We ran ωB97M-V//r2SCAN+rVV10 on the reaction O-HfCl3* + H2O → O-HfCl2(OH)* + HCl (co-reactant's ligand exchange; following O-H* + HfCl4 → O-HfCl3* + HCl; the grafted Hf is bonded to one O and two OH of the surface) on hydroxylated hexagonal-phase La2O3 (0001) (OH coverage = 10.0 nm⁻²) (1.20 nm² simulation cell) (remark: not checked against measurements) and found that its E_ads before reaction (negative = bound) is -0.89 eV, its ΔE_rxn from the separated reactants to the separated products is 0.58 eV, its reaction energy ΔE, separated reactants → adsorbed products (before desorption) is 0.09 eV and its E_des (product) is 0.49 eV.